| compound | case | method | result |
|---|---|---|---|
| gas-phase intermediate on the protolysis route from IrCl3 + N2H4 to Ir(NH2NH)Cl2 + HCl | triplet, whose only reacting bonds are the old H-N and the new Ir-N | ωB97X-D3(BJ) | H–Cl distance (bond formed in the reaction) 1.93 Å; Mayer bond order of the H–Cl bond formed in the reaction 0.30 |
| reactant adduct in the vapor-phase protolysis step NiClF + HF → NiF2 + HCl | triplet state | ωB97X-D3(BJ) | H–Cl distance (bond formed in the reaction) 4.05 Å; Mayer bond order of the H–Cl bond formed in the reaction 0.00 |
| the reactant complex of the gas-phase protolysis Rh(NH2)2Cl + NH3 → Rh(NH2)3 + HCl | singlet | ωB97X-D3(BJ) | H–Cl distance (bond formed in the reaction) 2.63 Å; Mayer bond order of the H–Cl bond formed in the reaction 0.03 |
| GeCl4 + HBr → GeBrCl3 + HCl protolysis transition state in the gas phase | on the S = 0 spin surface | ωB97X-D3(BJ) | forming H–Cl bond length 1.45 Å; forming-bond H-Cl Mayer BO 0.59 |
| Ti(CH3)Cl3 + H2O2 → Ti(CH3)(OOH)Cl2 + HCl protolysis transition state in the gas phase | on the S = 0 spin surface | ωB97X-D3(BJ) | forming H–Cl bond length 1.44 Å; forming-bond H-Cl Mayer BO 0.65 |
| reactant adduct in the vapor-phase protolysis step SnClF + HF → SnF2 + HCl | multiplicity = 1 | ωB97X-D3(BJ) | H–Cl distance (bond formed in the reaction) 2.19 Å; Mayer bond order of the H–Cl bond formed in the reaction 0.10 |
| SnHCl3 + H2 → SnH2Cl2 + HCl protolysis transition state in the gas phase | on the S = 0 spin surface | ωB97X-D3(BJ) | forming H–Cl bond length 1.64 Å; forming-bond H-Cl Mayer BO 0.36 |